1. Ca3SnTe4 [R-3m]: HSE06 calculated smallest valence-to-conduction band separation at the same k-point 1.92 eV, calculated E_g (with SOC) 1.70 eV
2. galena (PbS) [Fm-3m]: HSE06 calculated smallest valence-to-conduction band separation at the same k-point 0.87 eV, calculated E_g (with SOC) 0.37 eV; vs measured: smallest direct gap 0.41 eV (rocksalt, 300 K, direct), band gap 0.41 eV (direct)
3. monoclinic Cu2ZnGeTe2S2 [No. 5]: HSE06 calculated smallest valence-to-conduction band separation at the same k-point 1.07 eV, calculated E_g (with SOC) 0.96 eV
4. monoclinic RuAsS [No. 4]: HSE06 calculated smallest valence-to-conduction band separation at the same k-point 0.87 eV